Computed values

Crystal  Space group  System  Theory  Remark  Result
Al substituting for In, with H added, near the a-HfO2/a-In3GaZn2O8 interface  -  1.5 Å deep in a-In3GaZn2O8, measured from interface 1  HISS  one site in one model; not checked against measurements  binding energy (positive if bound) relative to a free H atom (charge 0 before and after) -0.36 eV
isolated neutral Cu–Ta diatomic system  -  lowest electronic state found, relative to the separated-atom limit  scalar-relativistic CCSD(T)  not checked against measurements; less sure, as one determinant describes the pair poorly  interaction energy (0.35 Å apart) 7519.2 eV; interaction energy (0.7 Å apart) 727.9 eV
gas-phase dissociation AlH2(nPr) → AlH(nPr) + H  -  -  ωB97M-V//ωB97X-D3(BJ)  not checked against measurements  bond dissociation energy at 0 K 3.65 eV
Al–ligand bond scission in adsorbed Al(N(CH3)2)3Cl yielding surface-bound Al(N(CH3)2)2Cl and N(CH3)2 fragments on Al/Ni-terminated NiAl(110)  -  -  r²SCAN+rVV10//rev-vdW-DF2  the same calculation in rev-vdW-DF2 missed its lab check  activation barrier from the adsorbed reactant 0.16 eV
gaseous WClBr3⁻  -  quartet, anion of: tribromochlorotungsten  ωB97M-V//ωB97X-D3(BJ)  the doublet is spin-contaminated, so the true gap may differ much  electronic energy of the doublet relative to the quartet 0.36 eV
single oxygen vacancy flanked by 2 N that substitute for 2 O, near the interface of amorphous SiO2 on amorphous InGaZnO4  -  0.8 Å deep in a-InGaZnO4, measured from interface 1  HISS  one site in one model; includes a wider rearrangement of the stack; an unsure charge correction; the same calculation in HSE06 missed its lab check  transition level above valence band of amorphous InGaZnO4 (+4/0) 2.24 eV
Ti(NH3)Br3 on the N/Ti-terminated (100) surface of TiN  -  -  RPBE//rev-vdW-DF2  the same calculation in rev-vdW-DF2 missed its lab check  formation energy (against Ti(s), HBr(g), NH3(g) and H2(g)) -5.22 eV
SrNi4Sn2  I4/mcm  r2SCAN-optimized geometry  DFT (PBEsol)  -  mean Fermi velocity 3.38 ×10⁵ m/s